Simulation summary

Crystal	Space group	System	Method	Remark	Result
step SiBr3CH3* → SiBr3* + CH3* on the tetragonal polymorph of MoSi2, (110) facet, Mo/Si-terminated	-	-	harmonic transition-state theory on optB88-vdW//rev-vdW-DF2	the same calculation in rev-vdW-DF2 missed its lab check on barriers	200 °C forward rate constant, log10(k/s⁻¹) -4.4; 300 °C forward rate constant, log10(k/s⁻¹) -1.3; 400 °C forward rate constant, log10(k/s⁻¹) 0.9; lg(k_rev/s⁻¹) at 300 °C, site-normalised, unit coverages 3.2; log10 of the reactive uptake coefficient per gas-surface collision at T = 300 °C 0.0
nitrogen at the coincidence-lattice interface between Cu(111) and the Al-terminated (0001) face of wurtzite-structure AlN	-	one solute atom per 0.72 nm², matched at 13:9 surface cells, rotated by 13.9°, AlN strained by -2.2% and -2.2%	r2SCAN	not checked against measurements; an idealized interface, with no sites tried inside the AlN; the conductor would break within itself first; includes a transfer of charge that parted faces wouldn't have	ΔEFS of an interstitial solute, bulk Cu site to AlN fracture surface (negative if bound) -3.92 eV
non-crystalline ZrO2 layer over a non-crystalline Al2O3 underlayer	-	O atom (bonded to 3 Zr at 2.06 to 2.29 Å; 3.2 Å from the defect's centre; 5.8 Å into the amorphous ZrO2 from the other interface) at an O vacancy (charge +1; spin moment 1 μB; 5.7 Å into the amorphous ZrO2 from the interface) in a stack	HSE06	one small model of the interface	net charge on O from ground-state IAO population analysis -0.85 e
Si(110) with adsorbed H covering the rest of the surface	-	band of the Si-H stretch of SiH bonded to three Si (2 modes per cell) beside the reacting site before the step SiH3CH3(g) → SiH3* + CH3* (at two bonded surface atoms (bare Si and bare Si)), 1.3 nm² cell	r2SCAN+rVV10	-	avg. bond length (stretching bonds) 1.493 angstrom; axial component of the bond's Cartesian interatomic force constant 16.0 eV/Å²
amorphous In-Ga-Zn-O (In:Ga:Zn = 2:3:1)	-	O atom (bonded to 1 In and 2 Ga; 2.55 Å from the defect) at interstitial H (charge -1; as a hydroxyl; nearest metals Ga at 2.1 Å, Ga at 2.3 Å, In at 2.4 Å, Zn at 2.7 Å and Zn at 3.2 Å)	HSE06 on r2SCAN geometries	such values missed their lab check; a learned potential made the glass; the structure isn't a minimum in HSE06; metals trap two of the electrons, and in HSE06 such forms are almost never as stable as charge +1	¹⁷O C_Q 6.35 MHz
gallium phosphide (GaP)	-	Nb incorporated on the Ga sublattice, charge +1, spin 1/2, about D2d symmetry, nucleus: Nb with 4 P at 2.42 Å, part of the defect and with the most spin	r2SCAN on HSE06 geometries	transition-metal guests' couplings missed their lab check; the orbital term is left out, and may be large; in a test radical the isotropic part was over 25% off the all-electron value	anisotropic hyperfine constant b of ⁹³Nb (A∥ = a + 2b) -55.2 MHz
La2Hf2O7 in the amorphous state	-	reaction La-O + NH3 → La-NH2 + H-O of one molecule with one La-O bond, at one 2.55 Å bond picked as typical, with the attacked La bonded to 8 O, and the leaving O to 1 Hf and 3 La at angles of 101°, 111° and 115° to the bond	transition-state theory on r2SCAN+rVV10	not checked against measurements; a learned potential made the glass; other bonds change too; the attacked bond doesn't fully break; a higher saddle may lie on the way; no tunnelling or back reaction	lg A at 25 °C (prefactor A in s⁻¹, incl. ZPVE contribution) 14.7; lg A at 400 °C (prefactor A in s⁻¹, incl. ZPVE contribution) 13.8; lg A at 900 °C (prefactor A in s⁻¹, incl. ZPVE contribution) 13.6
corundum (alumina)	-	interstitial Mo, net spin 2 μB at charge +4 and 3 μB at charge +3	HSE06	the same atoms are lower as another defect; an unsure charge correction; such energies were too low in their lab check	vertical emission energy for recombination of a conduction band electron with the defect in charge state +4 5.50 eV; E_opt (vertical), electron photoionization to the conduction band from charge +3 7.78 eV; photon energy of vertical emission on hole capture at charge +3, if radiative 0.33 eV; vertical photoionisation energy for hole release from charge state +4 2.61 eV
conversion of Rh(acac)(CO)2* to co-adsorbed Rh(CO)2* and acac* on Rh(211) covered beforehand with 7.3 CO per nm²	-	1.78 nm² cell, acac: acetylacetonate	harmonic transition-state theory on RPBE//rev-vdW-DF2	may be too fast, as any rise to the separated fragments isn't counted	decadic logarithm of the reactive sticking coefficient at 300 °C in the absence of blocking by the layer -22.3
ordered Hf0.5Zr0.5O2	Pc	complex of La incorporated on the Zr sublattice and an O-site vacancy, polar orthorhombic phase, Hf and Zr in alternate (001) planes, charge 0, spin 1/2, on the O site with 1 Hf and 2 Zr at a mean 2.11 Å, about C1 symmetry, nucleus: O with 2 Zr at 2.13 to 2.27 Å and 2 Hf at 2.14 to 2.17 Å, 2.17 Å from the atom with the most spin	PBEsol on HSE06 geometries	-	Fermi contact hyperfine coupling a_iso of ¹⁷O -10.4 MHz; anisotropic ¹⁷O hyperfine coupling constant b (A∥ = a + 2b) -1.07 MHz; quadrupolar coupling constant χ of oxygen-17 -1.45 MHz; N↑ − N↓ in the atom's Voronoi cell 0.009 electrons
vacancy-compensated Sc-doped HfO2 in the antipolar Pbca structure, 6.25% Sc on cation sites, 1.56% V_O on O sites	-	clamped to the polar phase's (111) plane at +1% biaxial strain, in its own lowest orientation, one quasi-random Hf30Sc2O63 cell	r2SCAN	not checked against measurements	minimum pseudocubic lattice parameter 5.040 angstrom; intermediate pseudocubic lattice parameter 5.087 angstrom; largest pseudocubic lattice parameter 5.260 angstrom
hydroxylated monoclinic HfO2(-111) with terminal and bridging OH densities of 2.3 and 2.3 nm⁻² respectively	-	band of the bend of OH bonded to two Hf (the highest in wavenumber of 3 such; one mode per cell) at the reacting site after the step O-H* + HfCl4 → O-HfCl3* + HCl, 1.3 nm² cell	PBEsol	such values missed their lab check in r2SCAN+rVV10; the product may have lower forms	ν̃_harm 1151 1/cm
rutile SnO2	P42/mnm	Ni on Sn's site, charge +1, spin 1/2, about C2v symmetry, nucleus: O with 1 Ni at 1.91 Å and 2 Sn at 2.09 to 2.11 Å, 2.66 Å from the atom with the most spin, mean of 4 alike	DD-PBE0 on HSE06 geometries	-	Fermi contact hyperfine coupling a_iso of ¹⁷O -3.00 MHz; anisotropic ¹⁷O hyperfine coupling constant b (A∥ = a + 2b) -5.06 MHz; quadrupolar coupling constant χ of oxygen-17 8.87 MHz; N↑ − N↓ in the atom's Voronoi cell 0.022 electrons
aluminum nitride (AlN)	-	Re incorporated on the Al sublattice, charge -1, spin 5/2, about C3v symmetry, nucleus: Al with 4 N at 1.85 to 1.90 Å, 3.22 Å from the atom with the most spin, mean of 3 alike	DD-PBE0 on HSE06 geometries	-	quadrupole coupling constant CQ(²⁷Al) -2.45 MHz; N↑ − N↓ in the atom's Voronoi cell 0.018 electrons
diffusion of the interstitial O along the coincidence interface of Pnma NiSi(010) with two sheets of graphene	-	matched at 4:21 surface cells, rotated by 12.6°, graphene strained by 2.4% and 1%	r2SCAN+rVV10	the same calculation in r2SCAN missed its lab check; an idealized interface; some host atoms leave their sites in the lowest form	excess migration barrier over bulk for the easiest direction 1.33 eV; migration barrier in the easiest direction minus the bulk's, plus the segregation energy -2.19 eV
hexagonal lanthanum oxide	P-3m1	complex of Ge incorporated on the La sublattice and a La-site vacancy, charge -1, spin 1/2, about C1 symmetry, nucleus: La with 7 O at 2.35 to 2.69 Å, 2.69 Å from the atom with the most spin	DD-PBE0 on HSE06 geometries	this charge is never the stable one	N↑ − N↓ in the atom's Voronoi cell -0.005 electrons
TiSi	Pnma	Al migration by the vacancy mechanism, on Si's site, paired with a vacancy of Si, axes b < c < a, rich limits set by the pure elements or spontaneous vacancies, ignoring other compounds	PBEsol on r2SCAN geometries	the same calculation in r2SCAN missed its lab check; diffusion in real samples may be far faster	Ti-rich activation energy for diffusion via equilibrium vacancies 4.22 eV; Si-rich activation energy for diffusion via equilibrium vacancies 5.93 eV
amorphous In-Ga-Zn-O (In:Ga:Zn = 10:1:1)	-	In atom (bonded to 6 O; 2.69 Å from the defect) at interstitial H (charge +1; as a hydroxyl; nearest metals Zn at 2.5 Å, In at 2.7 Å, In at 2.8 Å, In at 2.8 Å and In at 3.4 Å)	r2SCAN	such values missed their lab check, which had only other elements; a learned potential made the glass	¹¹⁵In quadrupolar coupling constant C_Q -353 MHz; asymmetry parameter η of the electric field gradient tensor 0.70
uncovered (0001) face of ruthenium	-	band of the symmetric Ru-Ti stretch of Ti bonded to two Cl and four Ru (mixed with the symmetric Ti-Cl stretch of Cl bonded to Ru and Ti; one mode per cell) at the reacting site before the step TiCl2* → TiCl* + Cl* (earlier: TiCl4 dissociates at its bond to Cl, then the fragment gives Cl to the face), 1.0 nm² cell	PBEsol	not checked against measurements	IR intensity per cell with the field normal to the surface 9.3 km/mol
amorphous indium-gallium oxide (2:1 In:Ga)	-	In atom (bonded to 6 O; 2.89 Å from the defect) at interstitial H (charge -1; as a hydroxyl; nearest metals Ga at 2.4 Å, In at 2.5 Å, In at 2.7 Å, In at 2.9 Å and In at 3.0 Å)	r2SCAN	not checked against measurements; a learned potential made the glass; the structure isn't a minimum in HSE06; it may ionize in a larger cell; metals trap two of the electrons, and in HSE06 such forms are almost never as stable as charge +1; without the cell's charged background, about 0.2 eV higher per unit of positive charge; with the core hole its sign may differ	initial-state ΔBE(In 1s) vs. the In mean in the defect-free film 0.03 eV; In 1s binding energy shift without final-state effects, relative to the same atom in the absence of the defect 0.40 eV
bare Cu2O(111)	-	surface Cu atom (bonded to O, and to Cl of the adsorbate; 0.6 Å below the adsorbate-free surface's top heavy atom) beside reacted SiHCl3 (split into Cl2HSi (on Cu and O) and Cl (on Cu)), coverage 0.81 per nm²	r2SCAN ΔSCF on r2SCAN+rVV10 geometries	its lab check passed, but had no case like this; another termination may be more stable; the surface is metastable, as it has a lower form; includes a rearrangement of the slab; other products may be lower; less sure for a transition metal in a compound	copper 2p3/2 core-electron binding energy shift (ΔCEBE) from the same level in the substrate 0.35 eV; initial-state contribution to the Cu 2p3/2 core-level shift relative to the substrate peak -0.36 eV; final-state (screening) contribution to the Cu 2p3/2 binding energy shift from the substrate line 0.71 eV
amorphous-phase Mo45N30O25	-	melt-quenched	r2SCAN on PBEsol geometries	a learned potential made the glass	rough relative contribution of molybdenum to the PDOS at the Fermi level 88 %; rough relative contribution of nitrogen to the PDOS at the Fermi level 6 %; rough relative contribution of oxygen to the PDOS at the Fermi level 6 %
W–O bond scission in WO2(OH)-OWO2OH, a molecular model of WO3, via acidic hydrolysis with H3O⁺ in water	-	no further explicit waters, etchant at 1 mol/L, hydrolysis	ωB97M-V/C-PCM//B3LYP-D4	this method missed its lab check; includes the metal's uptake of water; the metal may hold too few waters; with so few waters the separated reactants lie too high, so the etchant seems too reactive; forms with a further bridge, which can be much lower, were left out	Gibbs free energy of the reactant complex relative to the separated reactants at 25 °C -7.8 kJ/mol; Gibbs free energy of the product complex relative to the separated reactants at 25 °C 67.0 kJ/mol
wurtzite GaN	P63mc	Mn on Ga's site next to interstitial F, charge +2, spin 1/2, about Cs symmetry, nucleus: Mn with 4 N at 1.56 to 1.90 Å, part of the defect and with the most spin	HSE06	transition-metal guests' couplings missed their lab check; may be spin-contaminated; the orbital term is left out, and may be large	principal value of A(⁵⁵Mn) with the smallest absolute value 5.09 MHz; intermediate-magnitude principal value of the ⁵⁵Mn hyperfine tensor 86.9 MHz; ⁵⁵Mn principal hyperfine coupling constant (largest in magnitude) -233 MHz; ⁵⁵Mn A_iso (core-polarisation contribution) -413 MHz
the reaction Ni(tmeda)Cl2(g) + 11 AlH(CH3)2(g) → NiAl3(s) + 6 Al(CH3)3(g) + 2 Al(CH3)2Cl(g) + tmeda(g) + 11/2 H2(g)	-	tmeda: tetramethylethylenediamine	optB88-vdW//rev-vdW-DF2	this method missed its lab check, putting depositions too far uphill	electronic energy of reaction -7.82 eV; Gibbs reaction energy at 200 °C, all gases at 1 bar each -8.33 eV; Gibbs reaction energy at 300 °C, all gases at 1 bar each -8.47 eV; Gibbs reaction energy at 400 °C, all gases at 1 bar each -8.61 eV
Si dangling bond back-bonded to two Si and one O near the HfSiO4/Si(001) interface	-	0.6 Å into the Si from interface 2, the lower (001) face of Si against HfSiO4, total charge 0, reaction: Si-Cl + H2O → Si-OH + HCl	r2SCAN	one path at one site in one model; not checked against measurements	energy of the final state relative to the initial state 1.38 eV
surface reaction Mo((CH3)3CN)2(N(CH3)2)2* -> Mo(CH3C(CH2)(CH3)N)((CH3)3CN)(N(CH3)2)2* + H* on CH3/Mo(110) at 5.7 CH3 per nm²	-	1.75 nm² cell	rev-vdW-DF2	this method missed its lab check on clean surfaces' barriers; getting through the layer probably has a higher barrier; it binds differently on the clean surface	TS energy shift, covered minus clean surface, gas-referenced 4.02 eV
indium nitride (InN)	-	vanadium incorporated on the In sublattice, charge +2, no free-carrier scattering, 1e20 defects/cm³	r2SCAN + T-matrix and Boltzmann transport	this method missed its lab check on dopants that give free carriers; the defect's scattering is probably a little low; the change in the bonds probably reaches beyond the atoms calculated	average defect scattering rate of 0.5 THz phonons from the force-constant difference alone 0.0089 ns⁻¹; average defect scattering rate of 1 THz phonons from the force-constant difference alone 0.18 ns⁻¹; average defect scattering rate of 1.5 THz phonons from the force-constant difference alone 1.2 ns⁻¹; average defect scattering rate of 2 THz phonons from the force-constant difference alone 5.6 ns⁻¹; average defect scattering rate of 3 THz phonons from the force-constant difference alone 43 ns⁻¹; average defect scattering rate of 4 THz phonons from the force-constant difference alone 65 ns⁻¹
Nb2O5 in the amorphous state	-	reaction Nb-O + HF → Nb-F + H-O of one molecule with one Nb-O bond, at one 1.9 Å bond picked as typical, with the attacked Nb bonded to 6 O, and the leaving O to 3 Nb at angles of 106° and 131° to the bond	PBE0-D3(BJ) on r2SCAN+rVV10 geometries	not checked against measurements; a learned potential made the glass; other bonds change too; the search is unsure in glasses with a metal	energy of the molecular precursor state relative to the gas-phase molecule plus the empty glass -0.26 eV
ZrSiO4	I41/amd	La on Zr's site next to a vacancy of O, in its lowest form at each charge	r2SCAN	not checked against measurements	relaxation volume for q = -2, EF at the VBM 14.8 Å³; relaxation volume ΔV_rel of the -2 charge state, Fermi energy at the conduction band edge 6.0 Å³
zinc-blende ZnS(110) slab bearing two intact H2S, one SH and one H for every three surface Zn atoms	-	band of the bend of SH bonded to Hf and Zn (the 4th highest in wavenumber of 4 such; one mode per cell) at the reacting site after the step S-H* + HfCl4 → S-HfCl3* + HCl, 1.2 nm² cell	PBEsol	not checked against measurements; the product may have lower forms; less sure, as it couples to atoms that were held; rough, from few k-points	IR intensity per cell summed over both in-plane directions 9.6 km/mol
the aqueous equilibrium [Au(C2H7NO)(H2O)]⁺ ⇌ [Au(C2H7NO)(OH)] + H⁺	-	ligand, in any protonation state: ethanolamine	PBE0-D3(BJ)/SMD//B3LYP-D4 with 12 explicit outer waters	the same calculation in ωB97M-V/SMD missed its lab check; the method's mean absolute error on like measurements is 2.2 log units	acidity constant pK_a at 25 °C 4.3